With DFT-HSE06, we obtain for NiAs-type TiS an energy of formation of -1.5 eV/atom. Measurements on it find a formation enthalpy of -65 kcal/mol (298 K).

With DFT-PBEsol, we obtain for SrPS4 (P-1, No. 2) an energy of formation of -0.9 eV/atom.

Calculations on MgHg2SSe2 (P3m1, No. 156) with DFT-PBEsol yield an energy of formation of -0.5 eV/atom.

Calculations on Ba2MgBi2 (Cmc2_1, No. 36) with DFT-PBEsol yield an energy of formation of -0.9 eV/atom.

With DFT-PBEsol, we obtain for KSbTe2 (R3m, No. 160) an energy of formation of -0.5 eV/atom.

Calculations on Ta4TiNbFe2 (P4/mmm, No. 123) with DFT-HSE06 (remark: doubtful: it includes the strain energy of another functional's geometry) yield an energy of formation of 0.1 eV/atom.

With DFT-PBEsol, we obtain for GaBiO4 (Cmmm) an energy of formation of -1.3 eV/atom.

Calculations on V3InN (Cmcm, No. 63) with r2SCAN+rVV10 (remark: doubtful: it includes the strain energy of another functional's geometry) yield an energy of formation of -0.6 eV/atom.

Calculations on ZnV2O4 (R3m, No. 160) (ferromagnetic) with DFT-PBEsol yield an energy of formation of -2.0 eV/atom.

With r2SCAN+D3(BJ), we obtain for SnPtO4 (Cmmm) an energy of formation of -1.2 eV/atom.

Calculations on HAlTeO5 (C2/c, No. 15) with DFT-PBEsol yield an energy of formation of -1.6 eV/atom.

Calculations on Bi4Ti3O12 (I4/mmm, No. 139) with r2SCAN+D3(BJ) yield an energy of formation of -2.3 eV/atom.